Simulation summary

L12 AuPd$_3$ by PBEsol → bulk modulus K 197 GPa
C$_2$VWZr (R3m) by r²SCAN → bulk modulus K 239 GPa